Relaxed structures from a DFT study of Sn on Zn's site at the threading mixed (a+c) dislocation in ZnO (P63mc)

They can include metastable forms and reference structures, such as a clean host or a free molecule. Learned potentials proposed many of the starting structures, and made any amorphous part.

The defect in the dipole's cell (O336SnZn335, charge -2), relaxed in r2SCAN:
672
Lattice="19.4025 -19.5811 2.2742 19.1206 19.5811 -3.3933 0 0 10.4225" pbc="T T T"
O 21.914 9.302 -1.956
O 17.141 12.088 -1.972
O 23.576 12.128 -1.979
O 20.378 12.098 -1.911
O 15.777 14.961 -1.937
Zn 28.365 7.501 -1.769
O 18.983 14.901 -1.801
O 22.181 14.926 -1.802
Zn 13.844 10.253 -1.64
Zn 26.742 10.259 -1.608
O 17.704 17.731 -1.577
O 20.903 17.723 -1.587
Zn 15.419 7.337 -1.505
Zn 26.887 4.751 -1.374
Zn 25.163 7.491 -1.426
Zn 17.04 10.194 -1.401
Zn 23.529 10.263 -1.381
Zn 15.504 13.062 -1.422
Zn 25.2 13.066 -1.394
Zn 18.699 7.409 -1.306
Zn 21.955 7.459 -1.28
Zn 20.294 10.223 -1.317
Zn 18.747 13.009 -1.274
Zn 21.983 13.042 -1.267
Zn 23.728 4.694 -1.158
Zn 28.885 2.093 -1.053
Zn 20.511 4.665 -1.113
Zn 17.378 15.824 -1.136
Zn 20.578 15.832 -1.101
Zn 35.732 0.886 -0.972
Zn 32.514 1.256 -0.939
Zn 22.538 1.908 -0.856
Zn 25.718 1.944 -0.939
Zn 19.313 18.63 -0.865
Zn 19.346 1.904 -0.837
O 32.967 4.836 -0.677
Zn 24.479 -0.879 -0.563
Zn 27.617 -0.797 -0.623
O 8.455 1.946 -0.513
O 11.653 1.891 -0.538
Zn 34.604 3.746 -0.434
O 7.217 4.704 -0.283
Zn 13.012 0.566 -0.226
Sn 30.299 -3.504 -0.064
O 10.55 4.624 -0.124
O 9.023 7.461 -0.078
Zn 3.652 0.921 0.041
Zn 6.853 0.938 0.018
Zn 10.032 0.883 -0.002
O 29.843 4.82 0.015
Zn 28.405 -6.4 0.115
Zn 17.029 -3.743 0.138
O 10.682 10.271 0.072
O 12.307 7.372 0.183
O 28.258 7.559 0.197
Zn 5.585 3.735 0.252
Zn 8.835 3.718 0.31
Zn 31.587 4.182 0.39
O 13.956 4.398 0.35
Zn 7.358 6.536 0.442
O 13.909 10.22 0.355
O 26.667 10.309 0.36
Zn 12.126 3.575 0.512
O 15.486 7.328 0.493
O 25.124 7.494 0.542
O 12.361 -4.716 0.646
O 26.855 4.719 0.594
Zn 10.594 6.465 0.613
Zn 29.932 6.682 0.624
O 17.077 10.21 0.588
O 23.495 10.288 0.593
O 15.549 13.086 0.576
O 25.137 13.124 0.579
Zn 15.584 -6.568 0.684
Zn 31.698 -6.446 0.659
O 33.928 -1.706 0.674
O 18.728 7.397 0.68
O 21.954 7.449 0.696
O 20.297 10.239 0.663
O 18.757 13.049 0.71
O 21.956 13.085 0.711
O 10.757 -7.483 0.807
O 30.791 -1.495 0.814
O 17.251 4.537 0.77
O 23.738 4.657 0.816
Zn 12.232 9.266 0.815
Zn 28.34 9.408 0.822
O 17.385 15.884 0.85
O 29.024 1.971 0.932
O 20.532 4.622 0.871
Zn 13.826 6.316 0.945
O 20.555 15.89 0.88
O 32.004 -4.513 0.958
Zn 14.059 -3.885 1.044
O 35.747 1.014 1.011
O 25.786 1.878 1.045
Zn 33.698 -3.592 1.095
O 32.479 1.205 1.051
O 19.372 1.83 1.147
O 22.578 1.854 1.126
Zn 28.49 3.855 1.145
Zn 26.779 6.609 1.083
Zn 15.437 9.214 1.103
Zn 25.134 9.358 1.134
Zn 13.905 12.065 1.057
O 19.273 18.696 1.112
O 7.606 -7.463 1.194
Zn 12.437 -6.578 1.225
O 9.311 -4.686 1.217
O 16.161 1.714 1.171
Zn 17.119 12.074 1.24
Zn 17.09 6.452 1.261
Zn 23.584 6.547 1.32
Zn 18.681 9.282 1.267
Zn 21.924 9.324 1.282
Zn 20.368 12.093 1.323
Zn 23.586 12.132 1.261
Zn 10.829 -9.333 1.405
O 24.516 -0.936 1.417
O 27.681 -0.859 1.361
Zn 35.551 -0.906 1.437
Zn 15.577 3.62 1.351
Zn 20.354 6.52 1.375
Zn 15.754 14.891 1.37
Zn 18.966 14.87 1.443
Zn 22.167 14.904 1.437
O 6.224 -4.633 1.481
O 11.325 -1.945 1.514
O 14.909 -1.392 1.536
O 18.109 -1.019 1.541
O 21.323 -0.955 1.469
Zn 32.423 -0.767 1.539
Zn 18.899 3.722 1.546
Zn 25.358 3.758 1.459
O 34.502 3.823 1.521
Zn 22.157 3.739 1.565
Zn 17.678 17.672 1.648
Zn 20.88 17.685 1.649
Zn 9.265 -6.569 1.711
O 23.299 -3.744 1.743
O 26.487 -3.738 1.745
O 8.173 -1.817 1.662
O 12.965 0.59 1.73
Zn 27.45 1.054 1.744
Zn 10.961 -3.836 1.77
O 20.113 -3.754 1.841
O 29.551 -3.67 1.791
O 4.98 -1.826 1.763
Zn 24.205 0.966 1.825
Zn 30.775 1.84 1.826
Zn 34.174 1.901 1.799
Zn 17.818 0.907 1.913
Zn 20.99 0.95 1.876
O 20.132 -14.895 2.045
O 23.351 -14.886 1.965
O 21.896 -6.549 2.019
O 25.131 -6.546 1.987
O 3.677 0.97 2.022
O 6.881 0.992 1.997
O 10.049 0.961 1.971
O 21.896 -12.119 2.117
O 25.14 -12.107 2.086
O 23.562 -9.333 2.096
O 26.818 -9.331 2.143
O 28.397 -6.561 2.107
O 16.959 -3.88 2.099
Zn 7.843 -3.707 2.098
Zn 26.13 -1.832 2.12
Zn 29.259 -1.761 2.083
Zn 14.851 0.627 2.093
O 20.34 -9.346 2.208
O 18.696 -6.588 2.219
Zn 4.661 -3.713 2.246
Zn 22.941 -1.846 2.175
O 5.609 3.787 2.236
O 31.385 3.75 2.224
O 16.981 -14.836 2.255
O 18.694 -12.096 2.292
Zn 19.752 -1.855 2.253
Zn 13.04 -1.445 2.335
Zn 9.83 -0.962 2.347
O 8.876 3.788 2.3
Zn 19.841 -18.692 2.36
Zn 16.578 -1.97 2.361
Zn 6.599 -0.91 2.439
O 7.382 6.582 2.425
O 17.128 -9.319 2.485
Zn 21.735 -4.649 2.507
Zn 24.906 -4.638 2.464
Zn 28.084 -4.648 2.523
Zn 3.386 -0.927 2.495
O 12.207 3.681 2.517
Zn 21.765 -15.88 2.556
O 15.515 -12.048 2.624
O 15.494 -6.54 2.649
Zn 33.1 4.654 2.609
O 10.634 6.509 2.601
O 29.863 6.556 2.587
Zn 18.583 -15.909 2.678
Zn 23.531 -13.061 2.686
Zn 25.187 -10.247 2.739
Zn 23.526 -7.449 2.665
Zn 26.747 -7.44 2.706
O 31.716 -6.592 2.666
Zn 18.621 -4.69 2.698
Zn 11.734 1.749 2.682
Zn 2.076 1.86 2.748
Zn 5.286 1.891 2.715
Zn 8.495 1.884 2.72
Zn 20.324 -13.081 2.783
Zn 21.978 -10.27 2.775
Zn 28.425 -10.249 2.848
Zn 20.348 -7.474 2.789
O 12.272 9.286 2.816
O 28.271 9.336 2.787
O 13.929 -9.297 2.91
O 13.851 -3.654 2.905
Zn 7.237 4.681 2.945
O 13.879 6.326 2.949
Zn 17.161 -13.046 3.035
Zn 18.784 -10.258 2.968
Zn 29.973 -7.417 2.974
Zn 31.977 -4.638 3.016
O 13.892 12.164 3.045
O 12.323 -12.035 3.118
Zn 17.172 -7.458 3.09
O 33.68 -3.545 3.089
O 28.386 3.712 3.115
Zn 10.535 4.586 3.09
O 26.713 6.528 3.051
Zn 9.002 7.472 3.147
O 15.455 9.236 3.098
O 25.094 9.32 3.103
O 12.341 -6.495 3.194
Zn 15.503 -4.653 3.197
O 17.118 6.427 3.249
O 18.691 9.274 3.25
O 17.128 12.099 3.232
O 23.572 12.129 3.233
Zn 15.611 -10.22 3.32
Zn 30.045 4.748 3.293
O 23.548 6.49 3.293
O 21.912 9.303 3.257
Zn 10.643 10.314 3.308
O 20.369 12.104 3.302
O 10.74 -9.268 3.373
O 35.519 -0.824 3.413
O 15.644 3.545 3.357
O 25.297 3.67 3.432
O 20.351 6.48 3.354
Zn 12.241 7.375 3.389
Zn 28.365 7.505 3.449
O 18.936 14.912 3.427
O 22.163 14.929 3.414
O 15.659 14.97 3.356
Zn 14.029 -12.927 3.485
O 32.412 -0.636 3.494
O 18.909 3.658 3.534
O 22.129 3.669 3.545
Zn 13.842 4.404 3.533
Zn 14.013 -7.454 3.559
Zn 13.821 10.254 3.603
Zn 26.739 10.26 3.605
O 17.671 17.728 3.632
O 20.888 17.721 3.63
O 9.174 -6.495 3.679
O 10.814 -3.698 3.732
O 27.352 0.935 3.724
O 30.609 1.338 3.703
Zn 15.417 7.339 3.712
Zn 12.418 -10.192 3.773
O 24.135 0.874 3.807
O 34.208 2.066 3.775
Zn 26.896 4.743 3.833
Zn 25.165 7.489 3.785
Zn 17.036 10.201 3.81
Zn 23.527 10.263 3.832
Zn 15.49 13.046 3.82
Zn 25.197 13.066 3.819
Zn 12.525 -4.662 3.897
Zn 33.883 -1.804 3.94
O 17.778 0.833 3.889
O 20.944 0.87 3.855
Zn 18.699 7.412 3.908
Zn 21.957 7.457 3.932
Zn 20.291 10.226 3.898
Zn 18.736 13.011 3.944
Zn 21.979 13.042 3.947
O 29.287 -1.865 4.05
Zn 17.211 4.597 3.983
Zn 10.854 -7.435 4.055
O 7.75 -3.625 4.069
O 26.094 -1.918 4.102
O 14.773 0.575 4.052
Zn 20.515 4.664 4.099
Zn 23.737 4.687 4.053
Zn 17.305 15.826 4.082
Zn 20.553 15.83 4.114
O 4.604 -3.648 4.221
O 19.703 -1.934 4.231
O 22.898 -1.921 4.154
Zn 32.545 1.227 4.248
Zn 28.88 2.089 4.168
O 19.859 -18.628 4.342
O 16.581 -2.1 4.336
O 12.954 -1.31 4.296
O 9.737 -0.87 4.332
Zn 35.762 0.929 4.257
Zn 25.734 1.924 4.274
Zn 19.289 18.624 4.343
Zn 7.645 -7.445 4.441
O 24.924 -4.673 4.447
O 6.526 -0.835 4.418
Zn 30.645 -0.564 4.394
Zn 16.148 1.856 4.383
Zn 19.351 1.903 4.375
Zn 22.548 1.902 4.355
O 21.771 -15.827 4.535
Zn 9.343 -4.712 4.467
O 21.689 -4.695 4.481
O 28.223 -4.631 4.509
O 3.333 -0.862 4.473
O 23.501 -7.456 4.641
Zn 24.506 -0.89 4.649
Zn 27.655 -0.831 4.577
O 32.898 4.751 4.55
O 18.562 -15.835 4.652
O 23.533 -13.019 4.663
O 21.951 -10.251 4.748
O 25.197 -10.218 4.719
O 26.772 -7.42 4.693
O 18.526 -4.758 4.664
Zn 6.22 -4.651 4.724
Zn 21.311 -0.889 4.698
O 2.035 1.918 4.725
O 5.245 1.948 4.693
O 11.655 1.897 4.675
O 8.458 1.952 4.699
O 20.298 -13.04 4.756
O 28.462 -10.215 4.84
O 20.282 -7.492 4.758
Zn 11.248 -2.067 4.758
Zn 14.885 -1.302 4.77
Zn 18.099 -0.909 4.766
Zn 34.586 3.725 4.786
O 18.721 -10.258 4.936
Zn 8.138 -1.867 4.895
O 7.222 4.716 4.931
O 17.089 -13.023 5.001
O 30.044 -7.377 4.973
O 31.731 -4.446 5.003
Zn 23.31 -3.682 4.982
Zn 26.55 -3.664 4.981
Zn 29.862 -3.617 5.01
Zn 4.954 -1.861 4.997
Zn 13.014 0.57 4.984
Zn 18.275 -17.735 5.104
O 17.068 -7.507 5.056
Zn 20.125 -3.676 5.079
O 10.552 4.636 5.089
O 9.031 7.49 5.139
Zn 23.393 -14.911 5.201
Zn 25.12 -6.482 5.217
O 15.34 -4.763 5.152
Zn 6.857 0.942 5.231
Zn 10.034 0.888 5.21
O 29.9 4.768 5.249
Zn 20.194 -14.93 5.284
Zn 25.152 -12.096 5.321
O 15.512 -10.269 5.285
Zn 23.574 -9.297 5.334
Zn 21.905 -6.493 5.256
Zn 3.66 0.927 5.254
O 10.698 10.34 5.305
O 13.898 -13.046 5.445
Zn 21.933 -12.119 5.357
Zn 26.81 -9.277 5.374
Zn 28.352 -6.422 5.366
Zn 17.026 -3.742 5.351
O 12.308 7.398 5.393
O 28.279 7.538 5.413
Zn 17.055 -14.918 5.497
Zn 18.752 -12.121 5.536
Zn 20.374 -9.323 5.451
O 13.9 -7.511 5.522
Zn 18.732 -6.536 5.467
Zn 5.59 3.743 5.464
Zn 8.837 3.725 5.523
Zn 31.62 -6.363 5.65
O 13.956 4.412 5.562
O 13.867 10.321 5.592
O 26.672 10.301 5.572
O 12.326 -10.257 5.737
Zn 17.187 -9.338 5.734
Zn 12.127 3.583 5.725
Zn 31.587 3.94 5.662
Zn 7.367 6.551 5.654
O 15.473 7.366 5.708
O 26.858 4.724 5.799
Zn 10.597 6.479 5.823
Zn 29.952 6.637 5.835
O 25.125 7.495 5.752
O 17.065 10.233 5.795
O 23.492 10.29 5.804
O 15.514 13.107 5.801
O 25.135 13.12 5.791
Zn 15.588 -12.124 5.884
Zn 15.581 -6.568 5.897
O 12.358 -4.718 5.858
O 33.842 -1.733 5.926
O 18.722 7.407 5.891
O 21.952 7.453 5.907
O 20.289 10.246 5.875
O 18.733 13.054 5.924
O 21.946 13.086 5.923
O 10.755 -7.483 6.019
O 17.247 4.551 5.982
O 23.738 4.66 6.026
Zn 12.23 9.288 6.037
Zn 28.345 9.392 6.03
Zn 33.363 -3.672 6.085
O 28.958 1.991 6.132
O 20.53 4.627 6.082
O 17.283 15.886 6.06
O 20.515 15.887 6.093
Zn 14.015 -9.346 6.157
O 35.745 1.004 6.242
O 32.556 1.385 6.205
Zn 13.825 6.332 6.156
Zn 13.779 12.232 6.205
Zn 14.056 -3.887 6.257
O 30.611 -0.532 6.34
O 22.571 1.855 6.337
O 25.767 1.881 6.253
Zn 26.781 6.611 6.292
Zn 15.405 9.27 6.301
Zn 25.132 9.36 6.345
O 19.246 18.687 6.32
Zn 12.432 -12.096 6.36
O 7.603 -7.462 6.406
Zn 12.436 -6.579 6.438
O 9.307 -4.686 6.429
O 16.161 1.718 6.382
O 19.369 1.833 6.359
Zn 28.49 3.861 6.367
O 27.633 -0.868 6.531
Zn 17.077 6.471 6.468
Zn 23.582 6.55 6.529
Zn 18.665 9.296 6.476
Zn 21.917 9.33 6.492
Zn 17.081 12.099 6.462
Zn 20.35 12.104 6.533
Zn 23.578 12.135 6.473
Zn 15.559 14.957 6.488
Zn 10.831 -9.334 6.62
O 24.519 -0.943 6.627
Zn 35.51 -0.928 6.648
Zn 15.577 3.627 6.561
Zn 20.349 6.526 6.584
Zn 18.894 14.887 6.639
Zn 22.14 14.91 6.644
O 6.217 -4.632 6.694
O 11.324 -1.945 6.727
O 14.911 -1.391 6.749
O 21.326 -0.957 6.68
Zn 25.361 3.762 6.667
O 34.526 3.868 6.742
O 18.112 -1.02 6.753
Zn 32.488 -0.633 6.755
Zn 18.896 3.728 6.755
Zn 22.156 3.741 6.774
Zn 9.264 -6.57 6.923
O 8.17 -1.818 6.874
O 12.966 0.59 6.94
Zn 17.646 17.665 6.861
Zn 20.86 17.683 6.854
Zn 10.959 -3.836 6.982
O 23.336 -3.747 6.963
O 26.589 -3.727 6.968
O 29.842 -3.613 6.978
O 4.974 -1.827 6.976
Zn 24.196 0.96 7.034
Zn 27.423 1.035 6.952
Zn 30.678 1.488 6.968
O 18.241 -17.658 7.081
O 20.127 -3.758 7.055
Zn 17.817 0.907 7.123
Zn 20.986 0.948 7.086
Zn 34.21 1.955 7.051
O 23.356 -14.877 7.178
O 21.903 -6.549 7.231
O 25.147 -6.534 7.198
Zn 29.308 -1.709 7.174
O 3.676 0.967 7.234
O 6.881 0.991 7.209
O 10.048 0.96 7.182
O 20.134 -14.886 7.256
O 21.898 -12.113 7.329
O 25.147 -12.091 7.301
O 23.569 -9.323 7.31
O 16.964 -3.882 7.311
Zn 7.838 -3.707 7.31
Zn 14.851 0.629 7.304
O 20.338 -9.347 7.42
O 26.834 -9.292 7.358
O 18.694 -6.594 7.432
O 28.421 -6.461 7.352
Zn 22.944 -1.849 7.386
Zn 26.138 -1.83 7.357
O 5.611 3.787 7.447
O 16.958 -14.847 7.463
O 18.683 -12.101 7.503
Zn 4.651 -3.714 7.459
Zn 19.755 -1.858 7.465
Zn 13.04 -1.443 7.545
O 31.394 3.69 7.521
O 8.877 3.788 7.512
Zn 19.857 -18.684 7.574
Zn 16.58 -1.972 7.572
Zn 9.828 -0.963 7.559
O 7.388 6.587 7.636
O 17.116 -9.332 7.699
O 31.672 -6.279 7.671
Zn 21.759 -4.647 7.717
Zn 24.976 -4.622 7.668
Zn 3.377 -0.929 7.706
Zn 6.595 -0.911 7.65
O 12.207 3.68 7.728
Zn 21.768 -15.871 7.768
O 15.484 -12.082 7.846
Zn 28.266 -4.509 7.776
Zn 33.067 4.669 7.796
O 10.638 6.511 7.81
O 29.863 6.55 7.801
Zn 18.582 -15.891 7.891
Zn 23.537 -13.05 7.896
Zn 25.204 -10.225 7.947
Zn 23.541 -7.436 7.879
Zn 26.782 -7.39 7.922
O 15.493 -6.545 7.861
Zn 18.629 -4.694 7.908
Zn 11.733 1.749 7.892
Zn 5.285 1.891 7.926
Zn 8.495 1.884 7.931
Zn 20.324 -13.072 7.994
Zn 21.984 -10.262 7.986
Zn 20.352 -7.473 8
Zn 2.076 1.858 7.959
O 12.28 9.284 8.03
O 28.272 9.334 7.996
Zn 28.44 -10.212 8.062
O 13.924 -9.304 8.121
Zn 30.04 -7.321 8.143
Zn 31.416 -4.334 8.109
O 13.853 -3.657 8.117
O 33.34 -3.623 8.129
Zn 17.149 -13.055 8.244
Zn 18.781 -10.261 8.177
Zn 7.239 4.685 8.154
O 13.88 6.324 8.159
O 13.912 12.159 8.209
O 12.318 -12.046 8.322
Zn 17.169 -7.468 8.301
O 28.364 3.712 8.337
Zn 10.535 4.588 8.3
O 26.709 6.531 8.26
O 15.47 9.227 8.294
O 25.095 9.322 8.314
O 12.341 -6.498 8.406
Zn 15.506 -4.656 8.408
Zn 9.009 7.483 8.354
Zn 15.597 -10.246 8.529
Zn 30.039 4.72 8.467
O 17.121 6.424 8.456
O 23.546 6.495 8.502
O 18.695 9.27 8.459
Zn 10.66 10.341 8.501
O 10.743 -9.274 8.586
O 35.462 -0.877 8.617
O 15.643 3.545 8.567
O 25.286 3.683 8.64
O 20.35 6.48 8.563
Zn 12.243 7.375 8.604
Zn 13.991 -13.002 8.685
O 32.455 -0.593 8.703
O 18.907 3.658 8.743
Zn 13.841 4.403 8.743
Zn 14.012 -7.461 8.771
O 22.123 3.672 8.755
O 9.174 -6.498 8.89
O 10.813 -3.702 8.943
O 27.33 0.969 8.939
O 30.6 1.318 8.943
Zn 12.418 -10.209 8.987
O 24.125 0.883 9.016
O 34.191 2.074 9.031
Zn 12.525 -4.665 9.108
Zn 33.803 -1.894 9.105
O 29.15 -1.757 9.125
O 17.774 0.833 9.099
O 20.938 0.871 9.065
Zn 17.209 4.596 9.192
Zn 10.853 -7.441 9.266
O 7.745 -3.629 9.28
O 26.062 -1.908 9.335
O 14.771 0.575 9.263
O 4.589 -3.652 9.434
O 19.698 -1.935 9.441
O 22.882 -1.922 9.363
O 16.58 -2.101 9.547
O 12.953 -1.313 9.506
O 9.735 -0.874 9.543
Zn 30.625 -0.585 9.479
O 19.858 -18.634 9.556
O 24.929 -4.672 9.646
O 6.52 -0.839 9.629
Zn 16.146 1.856 9.594
O 21.775 -15.829 9.747
Zn 7.644 -7.45 9.652
Zn 9.34 -4.715 9.678
O 21.691 -4.696 9.689
O 3.32 -0.868 9.684
O 28.256 -4.581 9.758
O 18.568 -15.836 9.865
O 23.538 -13.018 9.874
O 25.208 -10.212 9.927
O 23.516 -7.451 9.855
O 26.803 -7.407 9.908
O 18.528 -4.758 9.873
Zn 6.211 -4.652 9.934
Zn 21.302 -0.887 9.91
O 2.022 1.91 9.937
O 5.238 1.941 9.904
O 20.304 -13.038 9.967
O 21.958 -10.249 9.959
O 28.477 -10.199 10.05
O 20.29 -7.488 9.968
Zn 11.247 -2.07 9.968
Zn 14.884 -1.304 9.979
Zn 18.095 -0.908 9.977
O 18.729 -10.25 10.145
Zn 8.134 -1.87 10.105
O 17.102 -13.005 10.209
O 30.146 -7.328 10.162
Zn 23.317 -3.684 10.182
Zn 26.566 -3.664 10.18
Zn 4.944 -1.864 10.206
Zn 18.279 -17.736 10.318
O 17.073 -7.503 10.266
Zn 20.128 -3.677 10.286
Zn 23.396 -14.909 10.41
Zn 25.141 -6.474 10.426
O 15.342 -4.764 10.362
Zn 20.201 -14.929 10.496
Zn 25.157 -12.091 10.529
O 15.516 -10.259 10.493
Zn 23.582 -9.294 10.542
Zn 21.915 -6.491 10.466
O 13.899 -13.027 10.648
Zn 21.939 -12.116 10.567
Zn 26.82 -9.267 10.582
Zn 17.077 -14.894 10.713
Zn 18.763 -12.111 10.748
Zn 20.382 -9.318 10.661
O 13.902 -7.511 10.734
Zn 18.737 -6.534 10.675
Zn 17.191 -9.334 10.941
O 12.327 -10.257 10.952
Zn 15.588 -12.118 11.081
Zn 14.016 -9.347 11.367
Zn 12.429 -12.099 11.572
O 18.216 -17.676 12.294
